According to r2SCAN+rVV10, the (100) surface of Ti2Ru (I4/mmm) (7.6 Å film) has a density of states within about 0.2 eV of the Fermi energy of 0.859 states/eV per atom.
At the PBEsol level, the (100) surface of ScPd4Au3 (I4/mmm) (6.1 Å film) shows a density of states within about 0.2 eV of the Fermi energy of 0.448 states/eV per atom.
At the LDA level, a sheet of VSe2 (R3m) (3 layers) shows a density of states within about 0.2 eV of the Fermi energy of 0.572 states/eV per atom, a spin polarisation of the electronic states near the Fermi level of -19.01 % and a largest atomic spin magnetic moment of 0.751 μB.
At the PBEsol level, the (110) surface of Ga8Sn (I4/mmm) (12.3 Å film) (remark: doubtful) shows a density of states within about 0.2 eV of the Fermi energy of 0.401 states/eV per atom.
At the OFR2 level, Pt3Au2Cu4 (C2/m) shows a density of states within about 0.2 eV of the Fermi energy of 0.406 states/eV per atom.
At the rVV10 level, OsO2Cl2 (I4/mmm) shows a density of states within about 0.2 eV of the Fermi energy of 0.798 states/eV per atom, a spin polarisation of the electronic states near the Fermi level of -8.02 % and a largest atomic spin magnetic moment of 0.099 μB.
According to HSE06, the (110) surface of Co2NiCu2 (I4mm) (5.2 Å film) (remark: doubtful: the cells may be in different spin or electronic states, so their differences needn't come from the stated change) has a density of states within about 0.2 eV of the Fermi energy of 0.242 states/eV per atom, a spin polarisation of the electronic states near the Fermi level of -6.92 % and a largest atomic spin magnetic moment of 2.175 μB.
According to HSE06, the (11-20) surface of SnAu2Ba2As (P-6m2, hexagonal) (6.9 Å slab) has a density of states within about 0.2 eV of the Fermi energy of 0.670 states/eV per atom.
At the r²SCAN level, the (110) surface of FeVTi2 (P4/mmm, tetragonal) (6.2 Å slab) (remark: doubtful) shows a density of states within about 0.2 eV of the Fermi energy of 0.752 states/eV per atom, a spin polarisation of the electronic states near the Fermi level of -9.83 % and a largest atomic spin magnetic moment of 2.426 μB.
According to PBEsol, Al2AgMn (P4/mmm, tetragonal) has a density of states within about 0.2 eV of the Fermi energy of 0.487 states/eV per atom, an average band velocity magnitude at E_F of 3.945 10⁵ m/s, a spin polarisation of the electronic states near the Fermi level of -29.52 %, a G_Hill of 48.78 GPa, a polycrystalline Young's modulus (Hill) of 129.4 GPa and a C11 of 256.5 GPa.
According to r²SCAN, the (100) surface of CaPdAgSi2 (I-4m2) (8.4 Å film) (remark: doubtful) has a density of states within about 0.2 eV of the Fermi energy of 0.466 states/eV per atom.
At the optB88-vdW level, a (110)-oriented film of CuTiZr2 (thickness ~11 Å, Mn replacing the outermost Cu atoms) (remark: doubtful) shows a density of states within about 0.2 eV of the Fermi energy of 1.222 states/eV per atom.